DFT results

Pt₃PdGeSi₃ in Pm, -3% equibiaxial strain in (010) by DFT (PBE) -> cell parameter a 5.528 Å, unit-cell parameter b 3.751 Å, lattice constant c 5.902 Å, calculated density 11.51 g/cc, ⟨dNN⟩ 2.436 Å, minimum distance from Ge to its nearest neighbors 2.498 Å